DFT results

formula, case, theory, remark, ¹¹⁵In quadrupolar coupling constant C_Q [MHz]
amorphous InGaZnO4 quenched at 3 K/ps, "In atom (bonded to 6 O at 2.09 to 2.32 Å), defect-free quenched configuration #5", LAK on r2SCAN geometries, "such values missed their lab check, which had only other elements; a learned potential made the glass", 142